DFT results

HfO2: monoclinic HfO2 with 1 Ag, 1 F and 1 H added, in charge state +2, structure 2c1aac; PBEsol; energy relative to the starting structure: 1.48 eV